DFT results

MgI₂, neutral missing Mg atom in a sheet, 36-atom cell
functional: LDA
remark: doubtful: the moment doesn't fit the electron count, so bands are partly filled on this k-mesh
total spin moment ms of the cell: 1.815 μB
largest atomic spin magnetic moment: 0.126 μB

Zr3TiS5Se3 (space group P3m1), Cl substituting for S (site 5 of 5), 6.67% Cl
functional: r²SCAN+rVV10
remark: doubtful
total spin moment ms of the cell: 1 μB
largest atomic spin magnetic moment: 0.315 μB

NaCl-type SmO, La substituting for Sm, 25% La
functional: GGA-PBE
total spin moment ms of the cell: 17.72 μB
largest atomic spin magnetic moment: 5.606 μB

MoO₃-II, N substituting for O (2-fold site), 8.33% N
functional: rev-vdW-DF2
total spin moment ms of the cell: 1 μB
largest atomic spin magnetic moment: 0.509 μB

LiAsF6 (space group R-3), Si substituting for As, 1 in 4
functional: SCAN
total spin moment ms of the cell: 1 μB
largest atomic spin magnetic moment: 0.154 μB

SnGe3Si2N8 (space group Pm), neutral N vacancy (site 2 of 8), 28-atom cell
functional: PBE+D3(BJ)
remark: doubtful
total spin moment ms of the cell: 0.097 μB
largest atomic spin magnetic moment: 0.046 μB

Sc3InAlN5 (space group R3m), Hg substituting for Al, 1 in 4
functional: r²SCAN
remark: doubtful
total spin moment ms of the cell: 1 μB

Ti₂ZrPb₃O₉ (space group Pmm2), Cl substituting for O (site 3 of 6), 1 in 18
functional: LDA
remark: doubtful: the moment doesn't fit the electron count, so bands are partly filled on this k-mesh
total spin moment ms of the cell: 0.559 μB
largest atomic spin magnetic moment: 0.124 μB

rutile GeO₂, neutral missing Ge atom, 24-atom cell
functional: LDA
remark: doubtful: the moment doesn't fit the electron count, so bands are partly filled on this k-mesh
total spin moment ms of the cell: 3.612 μB
largest atomic spin magnetic moment: 0.480 μB

BiSbS3, neutral Sb-on-S antisite (next to 1 Bi and 2 Sb) in a sheet, 20-atom cell
functional: r²SCAN
total spin moment ms of the cell: 1 μB
largest atomic spin magnetic moment: 0.139 μB

Ga₂InScO₆ (space group R3), N substituting for O (site 2 of 2), 16.7% N
functional: GGA-PBEsol
total spin moment ms of the cell: 1 μB
largest atomic spin magnetic moment: 0.519 μB

InGa2AlO6 (space group R3), neutral Ga vacancy (site 1 of 2), 40-atom cell
functional: BLYP
total spin moment ms of the cell: 3 μB
largest atomic spin magnetic moment: 0.407 μB

MoSTe (space group P3m1), Sb substituting for Te (site 3 of 4), 1 in 12
functional: PBE+D3(BJ)
remark: doubtful
total spin moment ms of the cell: 0.323 μB
largest atomic spin magnetic moment: 0.052 μB

rutile-type CoF₂, neutral interstitial F, 24-atom cell
functional: GGA-PBE
total spin moment ms of the cell: 25 μB
largest atomic spin magnetic moment: 2.759 μB

Al4AsP3 (space group P-43m), neutral Al-on-P antisite, 32-atom cell
functional: r²SCAN
remark: doubtful
total spin moment ms of the cell: 2 μB

InTlP₂S₇ (space group C2), Ge substituting for P, 1 in 6
functional: GGA-PBE
remark: doubtful: the moment doesn't fit the electron count, so bands are partly filled on this k-mesh
total spin moment ms of the cell: 0.611 μB
largest atomic spin magnetic moment: 0.148 μB